DFT results

crystal	space group	system	functional	remark	result
Ga3AlPAs3	Pmm2	+1.5% biaxial strain in the (001) plane, other dimensions held	SevenNet-0 (machine-learned potential)	-	energy relative to the unstrained cell 4.605 meV/atom; mean in-plane stress, positive in tension 2.077 GPa
CdMg2ZnSeTe3	Amm2	-	GGA-PBEsol	-	computed band gap 0.65 eV
C3BrN	P21/m	on the lattice of C3ClN	r²SCAN+D3(BJ)	doubtful: it relaxed to a cell whose proportions differ from the given one's by over 8%	computed smallest direct gap 3.704 eV
In6As5N	P31m	-0.5% biaxial strain in the (10-10) plane	LDA	-	computed band gap 0.00 eV